According to r²SCAN, a (10-10) film of Sr2Cu3Al6 (about 13 Å thick (on the ordered crystal's own axes), with Ag for the outermost Cu) has a calculated band gap of 0.0 eV.
At the r²SCAN level, a (11-20)-oriented slab of HgBiAs (about 8 Å thick) shows a calculated band gap of 0.9 eV.
According to HSE, the (100) surface of FeCoHfSi2 (I-4m2) (7.5 Å film) has a calculated band gap of 0.0 eV.
According to HSE06+D3, a two-dimensional (2D) nanosheet of monoclinic Sb2OSSe (No. 12) (1L) has a calculated band gap of 2.5 eV.
At the HSE level, Sn2BiSbSe5 (Cm) shows a calculated band gap of 0.0 eV.
At the optPBE-vdW level, ThOPo (P4/nmm, no. 129) shows a calculated band gap of 0.6 eV.
According to WC, the (110) surface of NbV4Fe5 (P4/mmm) (4.0 Å film) (remark: doubtful) has a calculated band gap of 0.0 eV.
According to HSE, an In$_{2}$AlPAs$_{2}$(10-10) slab (P-3m1, no. 164) (13.4 Å film) has a calculated band gap of 0.0 eV.
At the HISS level, TaSeTe (P3m1, no. 156) shows a calculated band gap of 0.0 eV.
According to GGA-PBEsol, SrInAlGe$_{2}$ (P3m1, no. 156) has a calculated band gap of 0.0 eV.
According to DFT-LDA, Hf$_{2}$TiNi$_{2}$ (Immm, no. 71) has a calculated band gap of 0.0 eV.
At the HSE12 level, HfSe (I41md) shows a calculated band gap of 0.3 eV.